Crystal, Space group, System, Functional, Remark, Result
lanarkite (Pb2SO5), -, -, PBE, -, hole mass (harmonic mean over directions) 1.976 m_e
MoWS4, -, "sheet, +4.5% uniaxial strain in its plane, at right angles to a shortest lattice vector", PW91, -, hole mass (harmonic mean over directions) 2.005 m_e
PbAl2HfO6, P4/mmm, -, r2SCAN+rVV10, doubtful, hole mass (harmonic mean over directions) 0.474 m_e
HfZrTi2O8, Cmm2, -1% axial strain in the [100] direction, r²SCAN, -, "hole mass (harmonic mean over directions) 2.230 m_e; energy relative to the unstrained cell 1.475 meV/atom; uniaxial stress, positive in tension -4.133 GPa"
Mg3Ti2O7, Cmc21, "ε_biax = +2.4% in the (001) plane, all other strains zero", PBE, doubtful, hole mass (harmonic mean over directions) 1.193 m_e
ringwoodite (Mg2SiO4), -, -0.8% axial strain in the [110] direction, LDA, -, "hole mass (harmonic mean over directions) 2.173 m_e; energy relative to the unstrained cell 0.568 meV/atom; uniaxial stress, positive in tension -2.513 GPa"
Hf3ZrS8, Pmm2, -, PBEsol, -, hole mass (harmonic mean over directions) 0.348 m_e
β-tridymite SiO2, -, at a pressure of 4 GPa, r²SCAN, doubtful, hole mass (harmonic mean over directions) 1.448 m_e
BaZrPb2O7, Imma, -, PBEsol, -, hole mass (harmonic mean over directions) 0.988 m_e
Ag3Br2I, P-6m2, -, PBEsol, doubtful: the gap is so narrow that the bands may be inverted, hole mass (harmonic mean over directions) 0.632 m_e
Bi2MnGeTe5, P3m1, -, r²SCAN, -, hole mass (harmonic mean over directions) 0.108 m_e; largest spin moment on one atom 4.257 μB
GeO, P4/nmm, -, LDA (VWN), -, hole mass (harmonic mean over directions) 1.145 m_e
GeSi5N8, Pm, +3% axial strain in the [010] direction, PBE, -, "hole mass (harmonic mean over directions) 1.047 m_e; uniaxial stress, positive in tension 12.81 GPa"
Li2PtF6, P42/mnm, +3% biaxial strain in the (001) plane, PBE, doubtful, hole mass (harmonic mean over directions) 7.725 m_e
Zn5S3Se2, R3m, +4.5% shear strain between [0001] and [1-100], optB88-vdW, -, hole mass (harmonic mean over directions) 0.346 m_e; energy relative to the unstrained cell 3.045 meV/atom; shear stress 1.024 GPa
BaTi2SnO6, Fm-3m, -, PBE+U, -, hole mass (harmonic mean over directions) 0.877 m_e